Within RPBE at r2SCAN's lattice, Cu on Zn's site next to N on O's site in wurtzite ZnO (space group P63mc) (charge -1, C3v symmetry) is found to have a bond length r(N–Cu) in the defect centre of 1.884 Å.